r2SCAN+rVV10 run on amorphous As50P9S32Sb9 (remark: a learned potential made the glass) finished: volumetric mass density = 3.93 g/cc
r2SCAN+rVV10 run on amorphous Si0.82La0.18O1.91 (remark: a learned potential made the glass) finished: mass per unit volume = 3.096 g/cc, Young modulus = 64.966 GPa, mean cation coordination number = 4.426, average bond length d_avg = 1.846 Å, E_form = -3.109 eV per atom
r2SCAN+rVV10 run on amorphous In0.54Sn0.3Zn0.16O1.57 (remark: a learned potential made the glass) finished: volumetric mass density = 6.61 g/cc
r2SCAN+rVV10 run on amorphous Ba40Al35Hf25 oxide (remark: a learned potential made the glass) finished: volumetric mass density = 5.50 g/cc
r2SCAN+rVV10 run on amorphous Al0.38B0.37Si0.25OxNy (N/(N+O) = 0.32) (remark: a learned potential made the glass) finished: mass per unit volume = 2.572 g/cc, Young modulus = 121.357 GPa, mean cation coordination number = 3.737, average bond length d_avg = 1.662 Å, E_form = -2.256 eV per atom
r2SCAN+rVV10 run on amorphous Ge46Se54 (remark: a learned potential made the glass) finished: mass per unit volume = 4.666 g/cc, Young modulus = 26.624 GPa, ⟨CN⟩ = 2.887, average bond length d_avg = 2.462 Å, E_form = -0.146 eV per atom
a learned potential run on amorphous Si0.38Al0.34Y0.28OxNy (N/(N+O) = 0.31) finished: density (d) = 3.615 g/cc, atom density = 79.733 atoms/nm³, mean cation coordination number = 4.783
r2SCAN+rVV10 run on amorphous SnO2-Ga2O3-Al2O3 (18.7 mol% Ga2O3 and 10.3 mol% Al2O3, balance SnO2) (remark: a learned potential made the glass) finished: volumetric mass density = 5.81 g/cc
r²SCAN run on amorphous Mo0.6B0.4 (remark: a learned potential made the glass) finished: volumetric mass density = 8.61 g/cc
r2SCAN+rVV10 run on amorphous ZnO-Ga2O3-SiO2 (16.9 mol% SiO2 and 12.4 mol% Ga2O3, balance ZnO) (remark: a learned potential made the glass) finished: mass per unit volume = 4.843 g/cc, Young modulus = 90.079 GPa, mean cation coordination number = 4.217, average bond length d_avg = 1.910 Å, E_form = -1.944 eV per atom
r2SCAN+rVV10 run on amorphous Ge14Sb6Te80 (remark: a learned potential made the glass) finished: mass per unit volume = 5.598 g/cc, Young modulus = 18.840 GPa, ⟨CN⟩ = 2.492, average bond length d_avg = 2.771 Å, E_form = 0.075 eV per atom
a learned potential run on amorphous Y2O3/Al2O3-doped SiO2 (16.1 mol% Y2O3 and 8.1 mol% Al2O3) finished: density (d) = 3.062 g/cc, atom density = 71.225 atoms/nm³, mean cation coordination number = 4.647
r²SCAN run on amorphous Al20Ni7W73 (remark: a learned potential made the glass) finished: mass per unit volume = 15.263 g/cc, ⟨CN⟩ = 12.557, average bond length d_avg = 2.818 Å, E_form = 0.253 eV per atom
r²SCAN run on amorphous C6Fe81P13 (remark: a learned potential made the glass) finished: mass per unit volume = 7.147 g/cc, ⟨CN⟩ = 11.995, average bond length d_avg = 2.550 Å, E_form = 0.021 eV per atom
r2SCAN+rVV10 run on amorphous Ge42S35Se23 (remark: a learned potential made the glass) finished: volumetric mass density = 3.83 g/cc
r2SCAN+rVV10 run on amorphous Ge46In16Se38 (remark: a learned potential made the glass) finished: volumetric mass density = 5.30 g/cc
r2SCAN+rVV10 run on amorphous SiO2-B2O3-Al2O3 (23.2 mol% B2O3 and 5.8 mol% Al2O3, balance SiO2) (remark: a learned potential made the glass) finished: mass per unit volume = 2.174 g/cc, Young modulus = 52.980 GPa, mean cation coordination number = 3.640, average bond length d_avg = 1.555 Å, E_form = -2.833 eV per atom
r²SCAN run on amorphous Co84Nb16 (remark: a learned potential made the glass; some cells are partly ordered) finished: volumetric mass density = 8.90 g/cc
a learned potential run on amorphous Si0.67Al0.33OxNy (N/(N+O) = 0.32) finished: density (d) = 2.706 g/cc, atom density = 80.875 atoms/nm³, mean cation coordination number = 4.084
r2SCAN+rVV10 run on amorphous SiO2-BaO-Al2O3 (38.1 mol% BaO and 5.8 mol% Al2O3, balance SiO2) (remark: a learned potential made the glass) finished: mass per unit volume = 3.824 g/cc, Young modulus = 63.016 GPa, mean cation coordination number = 5.270, average bond length d_avg = 2.249 Å, E_form = -3.183 eV per atom
r²SCAN run on amorphous Fe83B12Co5 (remark: a learned potential made the glass) finished: volumetric mass density = 7.50 g/cc
r2SCAN+rVV10 run on amorphous Si77P23 oxide (remark: a learned potential made the glass) finished: mass per unit volume = 2.361 g/cc, Young modulus = 63.271 GPa, mean cation coordination number = 4.031, average bond length d_avg = 1.603 Å, E_form = -2.782 eV per atom
r2SCAN+rVV10 run on amorphous Si0.42Al0.23Zr0.23Sr0.12OxNy (N/(N+O) = 0.44) (remark: a learned potential made the glass) finished: volumetric mass density = 3.76 g/cc
r2SCAN+rVV10 run on amorphous Si0.93Al0.07OxNy (N/(N+O) = 0.61) (remark: a learned potential made the glass) finished: volumetric mass density = 2.87 g/cc
r2SCAN+rVV10 run on amorphous ZrO2-BaO-TiO2 (28 mol% BaO and 21 mol% TiO2, balance ZrO2) (remark: a learned potential made the glass) finished: volumetric mass density = 5.06 g/cc
r²SCAN run on amorphous Co62Fe22P16 (remark: a learned potential made the glass) finished: mass per unit volume = 7.968 g/cc, ⟨CN⟩ = 12.255, average bond length d_avg = 2.510 Å, E_form = -0.087 eV per atom
r2SCAN+rVV10 run on amorphous SnO2-Al2O3-Ga2O3 (15.7 mol% Al2O3 and 10.1 mol% Ga2O3, balance SnO2) (remark: a learned potential made the glass) finished: volumetric mass density = 5.81 g/cc
r2SCAN+rVV10 run on amorphous SnO2-In2O3-GeO2-Ga2O3 (25.6 mol% GeO2, 15.2 mol% In2O3 and 6.7 mol% Ga2O3, balance SnO2) (remark: a learned potential made the glass) finished: mass per unit volume = 6.145 g/cc, Young modulus = 118.186 GPa, mean cation coordination number = 5.471, average bond length d_avg = 2.034 Å, E_form = -1.775 eV per atom
r2SCAN+rVV10 run on amorphous ZrO2-ZnO (28 mol% ZnO, balance ZrO2) (remark: a learned potential made the glass) finished: mass per unit volume = 5.507 g/cc, Young modulus = 125.861 GPa, mean cation coordination number = 5.816, average bond length d_avg = 2.095 Å, E_form = -3.219 eV per atom
r2SCAN+rVV10 run on amorphous Al0.76Si0.12Zr0.12O1.62 (remark: a learned potential made the glass) finished: mass per unit volume = 3.419 g/cc, Young modulus = 142.405 GPa, mean cation coordination number = 4.721, average bond length d_avg = 1.841 Å, E_form = -3.237 eV per atom
r2SCAN+rVV10 run on amorphous Si0.53Al0.24B0.18Zr0.05OxNy (N/(N+O) = 0.22) (remark: a learned potential made the glass) finished: mass per unit volume = 2.611 g/cc, Young modulus = 90.870 GPa, mean cation coordination number = 3.957, average bond length d_avg = 1.692 Å, E_form = -2.487 eV per atom
r2SCAN+rVV10 run on amorphous Zr47La28Y25 oxide (remark: a learned potential made the glass) finished: volumetric mass density = 5.68 g/cc